crystal, case, functional, remark, result
bare (111) face of Cu₂O, "surface Cu atom (bonded to O, and to C, O and Mo of the adsorbate; 0.7 Å below the adsorbate-free surface's top heavy atom) beside intact adsorbed Mo(CO)6, coverage 0.81 per nm²", HSE06 ΔSCF on r2SCAN+rVV10 geometries, "its lab check passed, but had no case like this; another termination may be more stable; the surface is metastable, as it has a lower form; partly dissociated, with a bond stretched by over 18%; includes a rearrangement of the slab; a bond of the surface opens; less sure for a transition metal in a compound", ΔEB(Cu 2p3/2) relative to the substrate line 0.75 eV
hydroxylated alpha-phase Al₂O₃ (0001) with 15.3 × 10¹⁴ bridging OH groups per cm², "Cu atom (in C8H17Cu2N2; bonded to N and Cu, and to O of the surface; one of 2 alike) of the adsorbed product of the step O-H* + [Cu(iPr-amd)]2 → O-Cu2(iPr-amd)* + HiPr-amd (iPr-amd = N,N'-diisopropylacetamidinato), coverage 0.73 per nm²", PBEsol ΔSCF on r2SCAN+rVV10 geometries, not checked against measurements; the product may have lower forms; less sure for a transition metal in a compound, core-level Cu 2p3/2 binding-energy shift (relative to Cu bonded to 2 N in gaseous [Cu(iPr-amd)]2) -0.93 eV